Computed values

At the DD-PBE0 on HSE06 geometries level, a S atom occupying an O lattice site in B1 magnesia (charge +3, spin 1/2, about C1 symmetry, nucleus: Mg with 5 O at 1.91 to 2.17 Å and 1 S at 2.35 Å, 2.35 Å from the atom with the most spin) (remark: this charge is never the stable one) shows a ²⁵Mg quadrupolar coupling constant CQ of -4.45 MHz and a spin-up minus spin-down electron count in the atom's Voronoi cell of 0.009 electrons.